ScPt2Sn [P4/mmm] was studied in PET-OMat-S (machine-learned potential), where its energy of formation equals -0.82 eV/atom.
Within WC, Co2Si [Fm-3m, no. 225] ((001) biaxial strain, ε = +2%) is found to have a calculated band gap of 0.00 eV. In the lab, unstrained Co2Si (Pnma) shows a band gap of 0 eV (metallic, no gap).
La2OCl [R-3m, no. 166] was studied in PBEsol, where its lowest optical phonon at the zone centre (negative if imaginary) equals 109.3 cm⁻¹, its resistivity from phonons at 300 K (in the basal plane) equals 22.70 μΩ cm, its resistivity from phonons at 300 K (along c) equals 25.58 μΩ cm, its electron-phonon coupling constant λ equals 0.525 and its electrons' mean free path at 300 K equals 5.124 nm.
Within HSEsol, Nb3Mo3RuIr [Pmm2, no. 25] is found to have a calculated band gap of 0.00 eV.
Within HSE06, FeAu2Sb [I4/mmm, no. 139] (remark: not the ground state) is found to have a calculated band gap of 0.00 eV.
Within r2SCAN, MgZn3O4 [P-4m2, no. 115] is found to have a volume of 11.8 Å³/atom.
Within r2SCAN+D3(BJ), LuScTe2BrCl [Pmm2] (-3% biaxial strain in the (001) plane) is found to have a lowest optical phonon at the zone centre (negative if imaginary) of 44.73 cm⁻¹.
Within r2SCAN, Au3Ag2 [C2/m, no. 12] ((001) biaxial strain, ε = +2.4%) is found to have a lowest optical phonon at the zone centre (negative if imaginary) of 62.05 cm⁻¹.
MgHgTe2 [P-4m2, no. 115] ((001) biaxial strain, ε = -1%) was studied in vdW-DF3-opt1, where its energy relative to the unstrained cell equals 0.771 meV/atom and its mean in-plane stress, positive in tension equals -0.362 GPa.
Within PBEsol, InAlP2 [I-42d, no. 122] ((001) biaxial strain, ε = -1.5%) is found to have a lowest optical phonon at the zone centre (negative if imaginary) of 77.05 cm⁻¹.
K2Li2TiSe4 [C2/m, no. 12] was studied in r2SCAN (remark: doubtful), where its hole mass (harmonic mean over directions) equals 0.476 m_e.
Within MACE-MPA-0 (machine-learned potential), NbCu2Al [P4mm, no. 99] is found to have an energy of formation of -0.17 eV/atom.
In4P2AsSb [P-4m2, no. 115] was studied in PBEsol, where its energy of formation equals -0.14 eV/atom.
Within r2SCAN+SOC, HgInPTe [R3m, no. 160] is found to have an energy of formation of -0.25 eV/atom.
Sc4As3Se [Cmmm, no. 65] was studied in LDA (remark: doubtful: it includes the strain energy of another functional's geometry), where its energy of formation equals -1.56 eV/atom.
Pb2HfZrO6 [Imm2, no. 44] was studied in PBEsol+U, where its mean electronic relative permittivity equals 5.802 and its long-wavelength refractive index (mean over directions) equals 2.409.
Ba2SrAs2 [P-3m1, no. 164] ((0001) biaxial strain, ε = -0.75%) was studied in PET-OMAD-S (machine-learned potential), where its lowest optical phonon at the zone centre (negative if imaginary) equals 67.00 cm⁻¹.
CdMg5S5Se [P3m1, no. 156] was studied in r2SCAN, where its hole mass (harmonic mean over directions) equals 0.730 m_e.
Na2InAsIBr5 [P1, no. 1] was studied in r2SCANh, where its calculated smallest direct gap equals 1.900 eV.
Within GW (G₀W₀@r2SCAN), KIn2ClBr2 [I4/mmm, no. 139] is found to have a calculated smallest direct gap of 2.919 eV.
Within DD-PBE0, Li4CuNCl2 [Immm, no. 71] is found to have a calculated band gap of 3.27 eV.
Within r2SCAN, BaAlAu2Ga [I-4m2, no. 119] is found to have a volume of 23.3 Å³/atom.
SrCuO2 [P4/mmm, no. 123] (cell parameters taken from CaCuO2) was studied in r2SCAN+D3(BJ), where its net moment equals 0.00 μB/atom.
Within PBEsol, Hf3TiP4 [P3m1, no. 156] (remark: without LO-TO splitting) is found to have a top optical phonon of 404 cm-1.
Within LDA, Ga3AlN2As2 [Fmm2, no. 42] is found to have a volume of 15.9 Å³/atom.
Ir5Co [P4/mmm, no. 123] was studied in HSE06, where its calculated band gap equals 0.00 eV.
WRu4Al3 [Pmmm, no. 47] was studied in SevenNet-0 (machine-learned potential), where its volume equals 14.0 Å³/atom.
Within PBEsol, BaLaAuGa [F-43m] is found to have an energy of formation of -0.48 eV/atom.
TiCuZnAl [Pmmm] was studied in HSE06 (remark: doubtful: it relaxed to a cell whose proportions differ from the given one's by over 8%; without LO-TO splitting), where its top optical phonon equals 380 cm-1.
Within MACE-MPA-0 (machine-learned potential), KNaPH [P3m1, no. 156] is found to have a shear modulus (Hill average) of 9.15 GPa, a Young's modulus (Hill average) of 23.82 GPa, an elastic constant C11 of 49.20 GPa, an elastic constant C12 of 24.81 GPa, an elastic constant C13 of 6.85 GPa and an elastic constant C33 of 24.31 GPa.
Within r2SCAN, IrPtNiSi3 [R3m, no. 160] is found to have a density of 9.867 g/cm³, a mean distance to the nearest neighbour of 2.327 Å, a lattice constant a of 3.661 Å, a lattice constant c of 23.06 Å and a mean distance from the Ir site to its 8 nearest neighbours of 2.596 Å.
Within PBEsol, MgAuAgIn [F-43m] (on the lattice of MgIrAgIn) is found to have an electron-phonon coupling constant λ of 0.330 and an electrons' mean free path at 300 K of 22.68 nm.